one Au atom on free-standing monolayer 1H-MoS2 with one S vacancy in the top face, under 6% biaxial tensile strain; r2SCAN+rVV10 (remark: not checked against measurements; from below, a trap on the path costs more to leave; the highest hop lies on one face, not in the crossing; assumes that the spin changes freely; leaving the opening costs more); barrier to pass through the sheet from where it lands (from above) 2.58 eV; barrier to pass through the sheet from where it lands (from below) 0.47 eV
one cesium atom on an unsupported 1H-phase MoSe2 monolayer with one selenium vacancy on the upper side; RPBE on r2SCAN+rVV10 geometries (remark: not checked against measurements); barrier to pass through the sheet from where it lands (from above) 9.64 eV; barrier to pass through the sheet from where it lands (from below) 9.29 eV
Pd single atom on defective free-standing 1H-TaS2 monolayer with one missing Ta atom; rev-vdW-DF2 (remark: not checked against measurements; a trap on the path costs more to leave; leaving the opening costs more); barrier to pass through the sheet from where it lands 0.14 eV
single Ti atom on free-standing ML 1H-WS2 with one empty S column; rev-vdW-DF2 on r2SCAN+rVV10 geometries (remark: not checked against measurements); barrier to pass through the sheet from where it lands 4.35 eV
one cobalt atom on an unsupported 1H-phase NbS2 monolayer with one sulfur vacancy on the upper side; r2SCAN+rVV10 on rev-vdW-DF2 geometries (remark: not checked against measurements; a trap on the path costs more to leave; assumes that the spin changes freely; noisy, as this method makes the sheet falsely magnetic); barrier to pass through the sheet from where it lands (from above) 1.62 eV; barrier to pass through the sheet from where it lands (from below) 1.93 eV
single Na adatom on a free-standing pristine 1H-NbS2 monolayer; r2SCAN+rVV10 on rev-vdW-DF2 geometries (remark: not checked against measurements; noisy, as this method makes the sheet falsely magnetic); barrier to pass through the sheet from where it lands 6.14 eV
single Na adatom on a free-standing pristine 1H-TaS2 monolayer; r2SCAN+rVV10 on rev-vdW-DF2 geometries (remark: not checked against measurements; noisy, as this method makes the sheet falsely magnetic); barrier to pass through the sheet from where it lands 6.13 eV
one Ir atom on free-standing pristine monolayer 1H-MoTe2; r2SCAN+rVV10 (remark: not checked against measurements; a trap on the path costs more to leave); barrier to pass through the sheet from where it lands 0.31 eV
1T-PtSe2 monolayer, free-standing, with one top-side Se point vacancy and one Na atom; r2SCAN+rVV10 (remark: not checked against measurements); barrier to pass through the sheet from where it lands (from above) 2.92 eV; barrier to pass through the sheet from where it lands (from below) 2.60 eV
single W adatom on free-standing pristine monolayer 1H-WSe2 under 4% biaxial tensile strain; rev-vdW-DF2 on r2SCAN+rVV10 geometries (remark: not checked against measurements; the top is a crossing of two electronic states; a trap on the path costs more to leave; assumes that the spin changes freely); barrier to pass through the sheet from where it lands 0.08 eV
one Zn atom on free-standing monolayer 1H-MoSe2 with one Mo vacancy; RPBE on r2SCAN+rVV10 geometries (remark: not checked against measurements; leaving the opening costs more); barrier to pass through the sheet from where it lands 0.00 eV
one Sr atom on free-standing monolayer h-BN with a four-atom hole (one N and its three neighbours); RPBE on r2SCAN+rVV10 geometries (remark: not checked against measurements; leaving the opening costs more); barrier to pass through the sheet from where it lands 0.00 eV; barrier to pass through the sheet from its deepest site 0.07 eV